Simulation summary

Within r2SCAN, an O atom (bonded to 1 In and 3 Zn; 3.53 Å from the defect) at an O vacancy holding one H (charge -1; as H on metal; the missing O was bonded to 3 In and 1 Zn; nearest metals Zn at 1.6 Å, In at 2.0 Å, In at 2.3 Å, In at 2.5 Å and Ga at 3.6 Å) in amorphous InGaZnO4 (remark: not checked against measurements; a learned potential made the glass; metals trap two of the electrons, and in HSE06 such forms are almost never as stable as charge +1; without the cell's charged background, about 0.2 eV higher per unit of positive charge; with the core hole its sign may differ) is found to have an initial-state oxygen 1s core-electron binding energy minus its mean value in the film without defects of -0.25 eV and a ΔEB(O 1s, initial state) with respect to the same site in the defect-free cell of -0.14 eV. An O atom (bonded to 4 In; 2.58 Å from the defect) at an O vacancy (charge +2; the missing O was bonded to 2 In and 1 Ga; nearest metals Ga at 2.0 Å, In at 2.0 Å, In at 2.9 Å, In at 3.4 Å and Ga at 3.5 Å) in In-Ga-Zn oxide (amorphous, 1:2:1 metal atomic ratio) was studied in r2SCAN (remark: not checked against measurements; a learned potential made the glass; includes a lasting rearrangement of the glass; without the cell's charged background, about 0.2 eV higher per unit of positive charge; with the core hole its sign may differ), where its initial-state oxygen 1s core-electron binding energy minus its mean value in the film without defects equals 0.34 eV and its ΔEB(O 1s, initial state) with respect to the same site in the defect-free cell equals 0.44 eV. An O atom (neighbours Ga at 1.86 Å (which has 4 O), Zn at 1.97 Å (4 O), Zn at 2.01 Å (4 O), Zn at 2.34 Å (4 O); 1.54 Å from the defect) at an O vacancy (charge +2; the missing O was bonded to 2 Ga and 2 Zn; nearest metals Zn at 1.6 Å, Zn at 2.1 Å, Ga at 2.4 Å, Ga at 2.9 Å and Zn at 3.1 Å) in amorphous Ga-Zn mixed oxide with a molar Ga-to-Zn ratio of 1:2 was studied in r2SCAN (remark: not checked against measurements; a learned potential made the glass; includes a lasting rearrangement of the glass; without the cell's charged background, about 0.2 eV higher per unit of positive charge; with the core hole its sign may differ), where its initial-state oxygen 1s core-electron binding energy minus its mean value in the film without defects equals 0.70 eV and its ΔEB(O 1s, initial state) with respect to the same site in the defect-free cell equals 0.88 eV. An O atom (bonded to 3 Ga; 3.81 Å from the defect) at interstitial H (charge +1; as a hydroxyl; nearest metals Ga at 2.4 Å, Ga at 2.5 Å, Ga at 2.7 Å, Ga at 3.1 Å and Ga at 3.3 Å) in amorphous-phase Ga₂O₃ was studied in r2SCAN (remark: not checked against measurements; a learned potential made the glass; includes a lasting rearrangement of the glass; without the cell's charged background, about 0.2 eV higher per unit of positive charge; with the core hole its sign may differ), where its initial-state oxygen 1s core-electron binding energy minus its mean value in the film without defects equals -0.02 eV and its ΔEB(O 1s, initial state) with respect to the same site in the defect-free cell equals -0.05 eV. Within PBEsol on HSE06+D3(BJ) geometries, the model's only O atom bonded to one H and one Hf in the amorphous HfO2 in a stack of monolayer WSe₂ capped with amorphous HfO₂ (remark: atoms' shifts narrowly missed their lab check; one small model of the interface) is found to have an initial-state ΔEB(O 1s) relative to the mean EB inside amorphous HfO₂ of -0.76 eV. Within r2SCAN, an O atom (bonded to 1 In and 2 Ga; 2.80 Å from the defect) at an O vacancy holding two H (charge +2; as one H on metal and a hydroxyl; the missing O was bonded to 2 In, 1 Ga and 1 Zn; nearest metals Ga at 1.8 Å, In at 2.2 Å, Zn at 2.5 Å, In at 2.5 Å and In at 3.6 Å) in amorphous In-Ga-Zn oxide (In:Ga:Zn = 2:3:1) (remark: not checked against measurements; a learned potential made the glass; without the cell's charged background, about 0.2 eV higher per unit of positive charge; with the core hole its sign may differ) is found to have an initial-state oxygen 1s core-electron binding energy minus its mean value in the film without defects of 0.70 eV and a ΔEB(O 1s, initial state) with respect to the same site in the defect-free cell of 0.16 eV. Within r2SCAN, an O atom (bonded to 2 In and 2 Zn; 2.82 Å from the defect) at an O vacancy (charge +2; the missing O was bonded to 2 In and 2 Zn; nearest metals Zn at 1.8 Å, Zn at 2.4 Å, In at 2.6 Å, Zn at 2.6 Å and In at 2.7 Å) in amorphous In-Zn mixed oxide with a molar In-to-Zn ratio of 1:3 (remark: not checked against measurements; a learned potential made the glass; without the cell's charged background, about 0.2 eV higher per unit of positive charge; with the core hole its sign may differ) is found to have an initial-state oxygen 1s core-electron binding energy minus its mean value in the film without defects of -0.39 eV and a ΔEB(O 1s, initial state) with respect to the same site in the defect-free cell of 0.22 eV.